Simulation summary

Cs2TlInS4 [C2] by HSE06 -> cell volume per atom 37 Å³/atom